Simulation summary

bare (100)-oriented silicon surface with asymmetric dimers in a primitive (2×2) pattern, Cl atom (bonded to Si of the surface) of reacted SiCl2 (split into ClSi (on Si) and Cl (on Si)), at a coverage of 0.85/nm²
functional: r2SCAN on r2SCAN+rVV10 geometries
remark: other products may be lower
ground-state Bader charge of Cl: -0.76 e
q_Bader(Cl) with the core hole (hole charge included): -0.03 e
increase in the adsorbate's Bader electron population with the core hole (an overestimate of the charge transfer): 0.21

reaction AlH(hfac)* → Al(hfac)* + H* on Ir(111), hfac: hexafluoroacetylacetonate
functional: rev-vdW-DF2
remark: this method puts whole depositions too far uphill; a bond is so stretched that an adsorbate may be little more than its pieces
surface reaction energy ΔE, each adsorbate in its own cell: 0.06 eV

rutile tin(IV) oxide (space group P4_2/mnm, #136), In(Sn), using elemental reference phases for the atomic chemical potentials
functional: HSE06
remark: a lower state may be missing; not checked against measurements
formation energy with the Fermi level at midgap: 1.98 eV
q minimizing the formation energy E_f(q) at EF = Eg/2 above the VBM: -1 e
E_f(q = +1, EF = E_VBM): 2.87 eV
E_f(q = 0, EF = E_VBM): 2.90 eV
E_f(q = -1, EF = E_VBM): 3.41 eV

the reaction RhF6(g) + 3/2 CH3OH(g) → Rh(s) + 3/2 CO(g) + 6 HF(g)
functional: rev-vdW-DF2
remark: this method missed its lab check, putting depositions too far uphill
ΔE_rxn (electronic): -4.93 eV
thermodynamic driving force as ΔG of reaction at 200 °C, each gas at 1 bar: -8.56 eV
thermodynamic driving force as ΔG of reaction at 300 °C, each gas at 1 bar: -9.26 eV
thermodynamic driving force as ΔG of reaction at 400 °C, each gas at 1 bar: -9.96 eV

tungstia (WO3) (space group P2_1/c, #14), Sb(W)
functional: r2SCAN
remark: this charge state isn't settled
distance between Sb and its nearest neighbor O in the +2 charge state: 1.88 Å
displacement of Sb from the lattice site in charge state +2: 0.55 Å
distance between Sb and its nearest neighbor O in the 0 charge state: 1.93 Å
displacement of Sb from the lattice site in charge state 0: 0.26 Å
distance between Sb and its nearest neighbor O in the -1 charge state: 1.91 Å
displacement of Sb from the lattice site in charge state -1: 0.09 Å

wurtzite gallium mononitride (space group P6_3mc, #186), F(N), charge +1, spin 1/2, about Cs symmetry, nucleus: N with 4 Ga at 1.94 to 1.95 Å, 1.95 Å from the atom with the most spin
functional: PBEsol on HSE06 geometries
remark: this charge is never the stable one
isotropic hyperfine parameter A_iso of ¹⁴N: 28.0 MHz
b(¹⁴N) in A∥ = a + 2b: 2.83 MHz
¹⁴N nuclear quadrupole coupling constant: -0.20 MHz
Voronoi atomic spin population ρ: 0.066 electrons

polar orthorhombic (Pca21) HfO2 with Ca on 3.12% of the cation sites and compensating vacancies on 1.56% of the O sites, film orientation (001), biaxial strain -3%, one Hf31CaO63 SQS, switching path: uniform, via tetragonal
functional: r2SCAN+rVV10
average relative displacement of anions and cations on polarization reversal: 0.573 Å
average dynamical charge per anion along the switching path: -2.06 e

amorphous TiO2 with 4.1 OH per 100 Å² of surface, reaction Ru(tmm)(CO)3 → Ru(tmm)(CO)2* + CO (Ru(tmm)(CO)3 = tricarbonyl(trimethylenemethane)ruthenium) at a full inhibitor layer of ethanol (bound by EtOH + OH* → C2H5O* + H2O; 4.1 per nm²), in-plane cell area 1.46 nm², pressure of the gas 10 Pa
functional: transition-state theory on optB88-vdW//r2SCAN+rVV10
remark: not checked against measurements; one patch of a glass that a learned potential made; with estimated vibrations
log10 of the net rate per site in s⁻¹ at 150 °C, ignoring competing reactions: -15.1
log10 of the net rate per site in s⁻¹ at 250 °C, ignoring competing reactions: -12.4
log10 of the net rate per site in s⁻¹ at 350 °C, ignoring competing reactions: -10.5

cobalt monosilicide (CoSi) (space group P2_13, #198), randomly placed Co vacancies, Co-site fraction 12%, overall site fraction 6.2/100
functional: PBEsol
RMS atomic displacement from lattice sites: 0.05 Å
largest principal strain against the perfect crystal at equal volume (in any cell, uncertain by up to 2 points): 0.2 %

4H-SiC (space group P63mc), K on C's site, on the 2b site with 4 Si neighbours at a mean 1.88 Å
functional: r2SCAN
remark: this charge state isn't settled
distance between K and its nearest neighbor Si in the +3 charge state: 2.62 Å
displacement of K from the lattice site in charge state +3: 0.09 Å
distance between K and its nearest neighbor Si in the 0 charge state: 2.69 Å
displacement of K from the lattice site in charge state 0: 0.02 Å

In-Zn-O in the amorphous phase (In:Zn at. ratio 1:1), O atom (bonded to 4 In; 3.48 Å from the defect) at an O vacancy (charge +2; the missing O was bonded to 3 In and 1 Zn; nearest metals In at 2.1 Å, Zn at 2.5 Å, In at 2.6 Å, In at 2.6 Å and In at 3.5 Å)
functional: LAK on r2SCAN geometries
remark: such values missed their lab check; a learned potential made the glass; includes a lasting rearrangement of the glass
¹⁷O QCC (C_Q): 1.80 MHz

Si-H/NH-terminated β-Si3N4(0001) (6.0 and 6.0 nm⁻², respectively), reaction Si-H* + HfCl4 → Si-Cl* + HfHCl3, in-plane cell area 1.50 nm², pressure of the gas 10 Pa
functional: transition-state theory on ωB97M-V//r2SCAN+rVV10
remark: r2SCAN+rVV10 missed its lab check on sticking probabilities
Arrhenius activation energy at 250 °C, relative to the adsorbed state: 1.62 eV
base-10 logarithm of the unimolecular rate constant from the adsorbed state in s⁻¹ at 250 °C: -4.3
decadic logarithm of the reverse reaction rate constant, k in s⁻¹, at 250 °C: 4.0
log10 of the reaction probability per surface collision at 250 °C: -14.5